A surface Ru atom (bonded to H, O and 9 Ru, and to Si of the adsorbate; 1.0 Å below the adsorbate-free surface's top heavy atom; one of 2 alike) beside reacted SiH4 (split into SiH2 (on Ru) and 2 × H (on Ru)) on Ru(0001), with a quarter layer of O in hcp hollows (2×2) (coverage 0.99 per nm²) was studied in r2SCAN on r2SCAN+rVV10 geometries (remark: other products may be lower), where its ground-state partial charge on Ru from Bader analysis equals 0.01 e and its final-state Bader charge of Ru, including the core-hole charge equals -0.27 e.